First-principles data

| formula | space group | system | method | remark | total spin moment per cell [μ_B] | highest spin magnetic moment among all atomic sites [μ_B] |
|---|---|---|---|---|---|---|
| ScInO3 | No. 146 | phosphorus-for-oxygen substitution (PO) (site 2 of 2), sublattice concentration 1/24 | SCAN+rVV10 | - | 1 | 0.312 |
| K2Mg2AsBi | P4mm | Cu substituting for Mg, 1 in 8 | DD-r2SCANH | doubtful | 0.001 | 0.001 |
| Mg3In2Ge3N8 | P-4 | Al substituting for Ge (site 2 of 2), 1 in 6 | DFT-r2SCAN | - | 1 | 0.099 |
| Cs7Fe4F15 | P21/c | Al substituting for Fe (site 1 of 2), 1 in 8 | DFT-PBEsol | - | 27 | 3.429 |
| NaGeBiTe3 | P3m1 | neutral Bi vacancy, 24-atom cell | DFT-PBEsol | doubtful: the moment doesn't fit the electron count, so bands are partly filled on this k-mesh | 0.552 | 0.104 |
| AgCu2PS4 | No. 31 | bromine-for-sulfur substitution (BrS) (site 1 of 3), sublattice concentration 1/16 | mBEEF | - | 0.999 | 0.179 |
| Mn2CoAl | No. 216 | lead-for-aluminum substitution (PbAl), sublattice concentration 1/8 | r2SCAN+rVV10 | doubtful: the run may have ended in a false, metastable or unconverged electronic or spin state | 65 | 3.682 |
| Ag2ZnSiO4 | No. 7 | chromium-for-silicon substitution (CrSi), sublattice concentration 1/4 | DFT-r2SCAN | - | 1.991 | 1.595 |
| WMoS3Se | Imm2 | neutral Mo vacancy (site 2 of 2), 24-atom cell | rVV10 | - | 1.969 | 0.237 |
| lithium strontium orthosilicate | No. 121 | neutral silicon vacancy (VSi), 32-site supercell | WC | - | 4 | 0.880 |
| MgCd5STe5 | No. 156 | chlorine-for-sulfur substitution (ClS), sublattice concentration 1/4 | DFT-PBEsol | doubtful: the moment doesn't fit the electron count, so bands are partly filled on this k-mesh | 0.555 | 0.042 |
| silver bichromate | No. 12 | lead-for-silver substitution (PbAg), sublattice concentration 1/6 | DFT-PBEsol | - | 1 | 0.183 |
| SiO2 | Ibam | Zn substituting for Si (site 2 of 2), 1 in 12 | DFT-PBEsol | - | 2 | 0.320 |
| CsAuZnSe2 | No. 12 | neutral cesium vacancy (VCs), 30-site supercell | DFT-PBEsol | doubtful | 0.183 | 0.019 |
| CdZn4SeTe4 | No. 8 | antimony-for-cadmium substitution (SbCd), sublattice concentration 1/5 | DFT-r2SCAN | - | 1 | 0.336 |
| Sc3NO3 | No. 11 | carbon-for-nitrogen substitution (CN), sublattice concentration 1/4 | DFT (LDA) | - | 0.993 | 0.433 |